Formula	Space group	Case	Method	Remark	Result
Ge(110), with one H on each top Ge atom, after replacing 0.7 H per nm² by Br	-	1.36 nm² cell	HSE06//r2SCAN+rVV10	r2SCAN+rVV10 missed its lab check on level shifts	vacuum-referenced VBM of the slab's upper half -4.84 eV; CBM of the slab's upper half vs. vacuum -3.43 eV
cleavage of hydrogen from surface-bound AlH(CH3), with Al(CH3) and H both staying adsorbed, on Ni2Al3(10-11) terminated by aluminum	-	-	optB88-vdW//rev-vdW-DF2	the same calculation in rev-vdW-DF2 missed its lab check	energy barrier for the surface reaction from the adsorbed initial state 0.23 eV
GaN (gallium nitride)	-	vacancy-Mn pair (Va_N–Mn_Ga), charge +2, spin 3/2, about Cs symmetry, nucleus: Ga with 3 N at 1.89 to 1.90 Å, 3.48 Å from the atom with the most spin, mean of 2 alike	DD-PBE0 on HSE06 geometries	may be spin-contaminated; the isotropic part lacks core polarization	⁶⁹Ga isotropic hyperfine coupling -25.0 MHz; dipolar hyperfine coupling T(⁶⁹Ga) (A∥ = A_iso + 2T) -8.23 MHz
amorphous indium-gallium oxide (1:2 In:Ga)	-	Ga atom (bonded to 5 O; to 4 O without the defect; 2.47 Å from the defect) at interstitial H (charge -1; as a hydroxyl; nearest metals Ga at 2.5 Å, In at 2.7 Å, Ga at 3.1 Å, In at 3.2 Å and Ga at 3.2 Å)	LAK on r2SCAN geometries	such values missed their lab check; a learned potential made the glass; the structure isn't a minimum in HSE06; metals trap two of the electrons, and in HSE06 such forms are almost never as stable as charge +1; includes a lasting rearrangement of the glass	gallium-71 quadrupolar coupling C_Q 13.8 MHz
α-quartz SiO2	P3221	Hf on Si's site next to interstitial O, in its lowest form at each charge	DD-r2SCAN	not checked against measurements	relaxation volume in charge state 0 30.9 Å^3; strain derivative of the formation energy in charge state 0 under tensile biaxial strain in the (001) plane -105 meV/%; dE_f/dε for uniaxial stress ∥ [100] (ε > 0 in tension, q = 0, min. over orientations) -67 meV/%; maximum ∂E_form/∂ε over orientations, uniaxial tension along [100] with lateral relaxation, charge state 0 -19 meV/%
hydroxylated (-111) surface of monoclinic HfO2 with 2.3 terminal and 2.3 bridging OH groups per nm²	-	intact adsorbed HNEt2, adsorbed at a surface density of 0.76 × 10¹⁴ per cm²	r2SCAN on r2SCAN+rVV10 geometries	-	change in vacuum level on adsorption (after minus before) -0.53 eV
monoclinic zirconia	-	Sc incorporated on the Zr sublattice, charge +1, spin 1, about C1 symmetry, nucleus: O with 1 Sc at 2.19 Å and 2 Zr at 2.19 to 2.30 Å, 2.73 Å from the atom with the most spin	DD-PBE0 on HSE06 geometries	a lower, rearranged state exists	isotropic ¹⁷O hyperfine constant A_iso -23.7 MHz; ¹⁷O anisotropic HFCC A_aniso (A∥ = A_iso + 2A_aniso) -56.5 MHz; quadrupolar coupling constant χ of oxygen-17 -13.2 MHz; spin-up minus spin-down electron count in the atom's Voronoi cell 0.804 electrons
amorphous Ga-Zn oxide (Ga:Zn = 5:1)	-	Ga atom (bonded to 4 O; 2.80 Å from the defect) at interstitial H (charge -1; as a hydroxyl; nearest metals Zn at 2.5 Å, Ga at 2.5 Å, Zn at 2.6 Å, Ga at 2.8 Å and Ga at 3.0 Å)	DFT (r2SCAN)	not checked against measurements; a learned potential made the glass; metals trap two of the electrons; without the cell's charged background, about 0.2 eV higher per unit of positive charge; with the core hole its sign may differ	ΔE_B(Ga 1s, initial state) with respect to the pristine-film Ga average -0.12 eV; change in the atom's initial-state Ga 1s binding energy on introducing the defect -0.09 eV
the reaction cyclo[C(CH3)CH2CH2CHCH]* → MeCpH* + H* on Rh(100)	-	MeCpH: 1-methylcyclopentadiene	optB88-vdW//rev-vdW-DF2	not checked against measurements	reaction energy for separately adsorbed reactants and products -0.39 eV
aqueous-phase silicon–germanium bond oxidation of Si(GeH3)2(OH)-GeH3 (a model cluster for SiGe) with H2O2 as the oxidant and F⁻ present	-	3 additional explicit solvent waters, etchant standard state 1 mol/L, etchant pieces together from the start, non-lowest alternative, multistep oxidation	ωB97M-V/C-PCM//B3LYP-D4	this method missed its lab check; rough, as a constrained structure stands in for a saddle; ωB97M-V's barriers for Ge and SiGe are far above those from measured etch rates	maximum Gibbs energy rise from the reactants or any minimum to a later transition state at 25 °C 80.4 kJ/mol
GeTe (germanium telluride)	#160	polar rhombohedral structure, in biaxial tension in (10-10), equal strains in the plane, free along its normal	DFT (r2SCAN)	past the first instability in r2SCAN	change in volume when biaxially strained by 18% 22.8 %; change in volume when biaxially strained by 20% 24.8 %; change in volume when biaxially strained by 22% 26.8 %
gaseous Ga(OAc)2	-	name: bis(acetato)gallium	G0W0@ωB97X-D3(BJ)//ωB97X-D3(BJ)	not checked against measurements	ionization energy of occupied level 1, counted from the highest, degenerate levels grouped 8.2 eV; ionization energy of occupied level 2, counted from the highest, degenerate levels grouped 11.0 eV; ionization energy of occupied level 3, counted from the highest, degenerate levels grouped 11.3 eV; ionization energy of occupied level 4, counted from the highest, degenerate levels grouped 11.5 eV; ionization energy of occupied level 5, counted from the highest, degenerate levels grouped 11.7 eV; ionization energy of occupied level 6, counted from the highest, degenerate levels grouped 12.0 eV
monolayer MoS2, with one top S in 16 missing	-	etch step PF3(g) → F (on 2 Mo) + PF2 (near the surface, with no covalent bond to it) (PF3 breaking its P-F bond), 1.40 nm² cell	RPBE//r2SCAN+rVV10	not checked against measurements; its electronic state is in doubt	ΔE‡ relative to the adsorbed reactants 1.97 eV; transition-state energy relative to the separated reactants 2.09 eV; reverse activation barrier 0.26 eV; overall barrier height (largest energy of any state relative to any preceding state) 2.09 eV
amorphous mixed oxide of indium, gallium and zinc in the atomic proportions 10:1:1	-	O atom (bonded to 3 In and 1 Ga; to 2 In and 1 Ga without the defect; 3.19 Å from the defect) at an O vacancy with one H 2.6 Å away (charge -1; as H on metal; the missing O was bonded to 3 In; the metals nearest to the vacant site are In at 1.9 Å, In at 2.2 Å, In at 2.3 Å, In at 2.9 Å and Zn at 3.2 Å)	HSE06 on r2SCAN geometries	such values missed their lab check; a learned potential made the glass; it may ionize in a larger cell; metals trap two of the electrons, and in HSE06 such forms are almost never as stable as charge +1	¹⁷O NMR quadrupolar coupling parameter C_Q -4.70 MHz
bare Ag(111)	-	ordered monolayer of the amine C18H39N (R-NH2 → RNH2*, R = octadecyl), 5.56 molecules per nm², 2 per cell	rev-vdW-DF2	not checked against measurements; not every molecule is bonded to the surface	ΔE_rxn per molecule (vs uncoated surface + gas, negative if favourable) -1.97 eV; monolayer formation energy per unit area from the uncoated surface and the gas (negative if favourable) -11.0 eV/nm²
Cu (copper)	#225	iridium atoms randomly occupying copper lattice sites, c = 12.0/100 per lattice site	DFT-PBEsol	-	minimum Ir–Ir nearest-neighbor distance 2.53 Å; d_min(Ir–Cu) 2.52 Å; minimum Cu–Cu nearest-neighbor distance 2.45 Å
Al2SbAs	P-4m2	interstitial Li, an ordered alloy, with the pure elements as reservoirs	hybrid DFT (HSE06)	a lower state may be missing; not checked against measurements	formation energy for E_F in the middle of the band gap -0.54 eV; equilibrium charge state for a mid-gap Fermi level 1 e; formation energy at the VBM for charge state +1 -1.21 eV
surface reaction AlH(CH3)2(ads) → Al(CH3)2(ads) + H(ads) on Al/Rh-terminated RhAl(110) initially covered with 5.9 Cl adatoms per nm²	-	in-plane cell area 1.01 nm²	RPBE//rev-vdW-DF2	the layer rearranges into a higher form than its reference, and a lower one may exist; the clean surface's value is doubtful	transition-state energy relative to that on the clean surface, both referenced to the gas phase 0.74 eV
H2PO4⁻-mediated W–O bond scission in the WO3 model cluster WO2(OH)-OWO2OH in water	-	plus 3 explicit H2O, etchant conc. 1 M, route beginning with attachment of the incoming group to the metal	LC-ωPBE-D3(BJ)/SMD//B3LYP-D4	this method missed its lab check; includes the metal's uptake of water; the metal may hold too few waters; forms with a further bridge, which can be much lower, were left out	Gibbs energy change ΔG for forming the prereaction complex from the separated reactants at 25 °C -61.3 kJ/mol; Gibbs free energy of the first transition state (W-O bond formation) relative to the separated reactants at 25 °C -52.1 kJ/mol; ΔG(INT1) at 25 °C relative to separated reactants (scissile bond intact, incoming non-water ligand coordinated to the metal) -78.9 kJ/mol; ΔG of TS2 vs. separated reactants (W–O formation, 25 °C) -60.0 kJ/mol; Gibbs free energy of the second intermediate (bond intact, new non-water ligand on the metal) relative to the separated reactants at 25 °C -76.2 kJ/mol; Gibbs free energy of TS3 (W-O bond cleavage) relative to the separated reactants at 25 °C -37.9 kJ/mol
non-crystalline Ta2O5 carrying 4.7 OH per nm² of surface	-	surface O atom (bonded to 2 Ta; 1.9 Å below the adsorbate-free surface's top heavy atom) beside the adsorbed product of the step O-H* + TaCl5 → O-TaCl4* + HCl, adsorbed at a surface density of 0.79 × 10¹⁴ per cm²	r2SCAN on r2SCAN+rVV10 geometries	one small patch, and a learned potential made the glass; the surface is metastable, as it has a lower form; the product may have lower forms	atoms-in-molecules (AIM) charge on O in the ground state -1.15 e; final-state Bader charge of O, including the core-hole charge -0.72 e
first intermediate in the aqueous cleavage of the Si-O bond of Si(CH3)F2-OSiH3 (a cluster model of a low-k organosilicate) by acid hydrolysis with H3O⁺	-	3 further explicit waters, etchant at 1 mol/L, associative path; at this point: adduct	B3LYP-D4/C-PCM	-	r(Si–O_leaving) 1.679 Å
Si(100)-(2×1), with one H on each dimer atom, after adding 5.1 HF per nm²	-	one impact of a neutral 25 eV Ar atom, θ_i = 0°, b = 1.55 Å from F at +0.4 Å and 1.44 Å from Si at −0.5 Å relative to the top, T_slab = 0 K	DFT (r2SCAN)	not checked against measurements; a longer run might end differently; one trajectory, not a mean	energy of the relaxed post-impact slab and all outgoing species at rest, relative to the initial slab plus the isolated projectile 0.62 eV
amorphous In-Zn oxide (In:Zn = 1:1)	-	Zn atom (bonded to 4 O; 3.29 Å from the defect) (the higher in coupling of 2 such) at an O vacancy with one H 2.0 Å away (charge -1; as H on metal; the missing O was bonded to 1 In and 3 Zn; the metals nearest to the vacant site are In at 1.6 Å, Zn at 1.9 Å, Zn at 2.1 Å, Zn at 2.6 Å and Zn at 3.3 Å)	LAK on r2SCAN geometries	such values missed their lab check; a learned potential made the glass; it may ionize in a larger cell; metals trap two of the electrons, and in HSE06 such forms are almost never as stable as charge +1	C_Q (e²qQ/h) of ⁶⁷Zn 34.7 MHz
cubic zinc sulfide	-	vacant Zn site, charge -2, atom: Zn with 4 S at 2.26 to 2.37 Å, 3.7 Å from the defect	DFT (r2SCAN)	-	QTAIM atomic charge of Zn in the ground state 0.93 e; Δq_Bader(Zn) relative to the pristine bulk -0.01 e